First-principles data

DFT-r2SCAN run on CuPdPt (P2/m, monoclinic) finished: net spin moment = 0.00 μ_B/atom
Our DFT code (PBEsol) run on GaN: the GaN(10−10) surface with 2 Cl and 1 H added, structure f6f2f6 finished: energy relative to the initial configuration = -0.27 eV
DFT-r2SCAN run on CsMgH3 (R-3m) finished: calculated minimum direct band gap = 3.81 eV
Our DFT code (PBEsol) run on ML WS2 structure no. 218129 (atoms added: 1 Au, 1 P and 1 W, atoms removed: 2 S) finished: energy relative to the initial configuration = -1.00 eV
DFT-r2SCAN run on CaHfS6Tm2 (R3, rhombohedral) finished: density ρ = 5.25 g cm⁻³, decomposition energy ΔE_d (compound minus competing phases) = 54 meV/atom
VASP (PBEsol with hybrid band edges) run on ZnTe, doped with 10^17.75 cm⁻³ P, grown at 1000 °C with anion share 0.2 finished: log₁₀(p/cm⁻³) = 17.66, log10 of the compensating charge density in e/cm³ = 15.45, μ − μ_sat = -0.831 eV
r²SCAN+rVV10 run on GaNaPd (P4/nmm, tetragonal) finished: net spin moment = 0.00 μ_B/atom
VASP (PBEsol) run on ZnTe with 10^20.2 lithium dopant atoms per cubic centimetre, synthesized at 1000 °C with the anion share set to 0.25 finished: log₁₀(p/cm⁻³) = 19.62, log10 of the compensating charge density in e/cm³ = 19.47, log₁₀ solid solubility (cm⁻³) = 21.09, μ − μ_sat = -0.148 eV
DFT-r2SCAN run on MoSb2SiTi4(110) slab (I4/mcm, tetragonal) finished: specific surface energy = 1.65 J m⁻²
RPBE run on Ir(111) surface under +1.5% strain at 400 °C finished: d-band center ε_d = -2.06 eV, energy change of the most favourable swap with the second atomic layer = 0.00 eV
VASP (PBE, half hole) run on Si–CH2–Si dimer terminated by F (left) and Cl (right) finished: Si 2p chemical shift for the right-hand atom = 1.06 eV
r²SCAN+rVV10 run on AgBiEu (P6_3/mmc, hexagonal) finished: density ρ = 9.35 g cm⁻³, decomposition energy ΔE_d (compound minus competing phases) = 16 meV/atom, E_coh per atom = 3.39 eV/atom, DOS at the Fermi level = 0.16 per eV per atom
DFT-PBEsol run on AsNbRu (Pnma, orthorhombic) finished: density ρ = 9.89 g cm⁻³, DOS at the Fermi level = 0.30 per eV per atom
DFT-r2SCAN run on BO3Rh (R-3c, rhombohedral) finished: density ρ = 5.96 g cm⁻³, decomposition energy ΔE_d (compound minus competing phases) = -39 meV/atom, E_coh per atom = 5.79 eV/atom
HSE (33% exact exchange) defect energies in mass action run on GaSb grown in a hydrogen ambient (10^−1 bar, 425 °C, anion share 0.75) with Zn at a doping level of 10^19.35 cm⁻³ and given a post-growth anneal at 425 °C (remark: in holes, at the solubility limit) finished: log₁₀(doping limit/cm⁻³) = 20.30
DFT-HSE06 run on F6SnTi (P-1, triclinic) finished: calculated minimum direct band gap = 3.85 eV
rev-vdW-DF2 run on BaBrOTl(112) slab (Pmmn, orthorhombic) (remark: perhaps lowered by a distortion) finished: specific surface energy = 0.16 J m⁻²
DFT-r2SCAN run on NdTe3Y (Cmcm, orthorhombic) finished: density ρ = 6.11 g cm⁻³, decomposition energy ΔE_d (compound minus competing phases) = 20 meV/atom
HSE (33% exact exchange) defect energies in mass action run on GaAs, doped with 10^19.6 cm⁻³ Be, grown at 900 °C with anion share 0.62 and 10^−1 bar of hydrogen, annealed at 725 °C (remark: in holes, at the solubility limit) finished: log₁₀(doping limit/cm⁻³) = 20.07
r²SCAN+rVV10 run on CaCd4Cl10 (R-3m, rhombohedral) finished: net spin moment = 0.00 μ_B/atom
r²SCAN+rVV10 run on Pd3Te4Th (Pm-3n, cubic) finished: density ρ = 8.43 g cm⁻³, decomposition energy ΔE_d (compound minus competing phases) = 126 meV/atom, E_coh per atom = 4.36 eV/atom, DOS at the Fermi level = 0.35 per eV per atom
r²SCAN ΔSCF with a full core hole run on HO-Si-O-Si(O)-OH dimer structure at a strain of −1% finished: ΔBE(Si 2p, left atom) = 1.66 eV, Si 2p chemical shift for the right-hand atom = 2.17 eV
VASP (PBEsol, Makov-Payne) run on threefold F beside Ge in ZrO2 at Δμ(O) = −3 eV finished: E_opt of the first trapped electron = 2.36 eV, binding energy = 0.0953 eV
DFT-HSE06 run on CuSe4TlY2 (R3m, rhombohedral) finished: calculated band gap = 1.71 eV